compound	space group	method	enthalpy of formation [eV/atom]	experiment
YPd6Zn5	Cmmm, no. 65	DFT-r2SCAN	-0.62	-
Ni4Al	I4/m	DFT-r2SCAN	-0.29	-
TaRuSb	F-43m	DFT-r2SCAN	-0.47	-
Mn2NiPd5	I4/mmm, no. 139	DFT-r2SCAN	-0.31	-
Ag2AuInBr6	R3, no. 146	r2SCAN+rVV10	-0.55	-
Ta4Mo3	C2/m	DFT-r2SCAN	-0.18	-
CuHg(SeO3)2	P2_1/c, no. 14	r2SCAN+U	-0.84	-
CrFeRh	I4mm, no. 107	DFT-r2SCAN	-0.02	-
SrFeF5	Immm	r2SCAN+U	-3.30	-
Ni3VSeS3	R3m, no. 160	DFT-r2SCAN	-0.67	-
BiInO3	C2/c, no. 15	DFT-r2SCAN	-1.54	-
CsRbGeSeS2	C2/m, no. 12	r2SCAN+rVV10	-1.11	-
LaNi4Ge	Cmmm, no. 65	DFT-r2SCAN	-0.42	-
Hf4Cu2O	Fd-3m, no. 227	DFT-r2SCAN	-0.93	-
Mg5Ga2	C2/c	DFT-r2SCAN	-0.11	Mg5Ga2 (Ibam): formation enthalpy -76.3 kJ/mol (referred to solid Mg and solid Ga)
Fe3Rh12Zn	P4/mmm, no. 123	DFT-r2SCAN	-0.11	-
VSbF5	C2/c, no. 15	r2SCAN+U	-2.64	-
ScPd5	Cmmm, no. 65	DFT-r2SCAN	-0.61	-
CsAtO3	R3m, no. 160	DFT-r2SCAN	-0.97	-
MoPt6In	P4/mmm, no. 123	DFT-r2SCAN	-0.36	-
TiSnTe3	Pnma, no. 62	r2SCAN+rVV10	-0.57	-
Ti2Ag3	P4/nmm, no. 129	DFT-r2SCAN	0.02	-
La8Mg	I4/mmm, no. 139	DFT-r2SCAN	0.00	-
Ac2AgSbO6	C2/m	DFT-r2SCAN	-2.48	-
BaPd2SnAs	I4/mmm, no. 139	DFT-r2SCAN	-0.82	-
SrMg30FeO32	P4/mmm, no. 123	r2SCAN+U	-2.95	-
CuAg9	P4/mmm, no. 123	DFT-r2SCAN	0.03	-
U3NbSb5	P6_3/mcm, no. 193	r2SCAN+rVV10	-0.58	-
Sc8HfZr2	C2/m, no. 12	DFT-r2SCAN	0.07	-
Rb4CaPu3O8	R-3m, no. 166	r2SCAN+U	-2.73	-
Li2TcF6	P4_2/mnm, no. 136	DFT-r2SCAN	-2.84	-
CaIn	Cmmm, no. 65	DFT-r2SCAN	-0.58	-